DFT results

When Au1 Sn1 (R-3m, No. 166) is calculated with DFT (PBEsol) (remark: doubtful), the shortest distance from Au to another atom is 2.833 Å.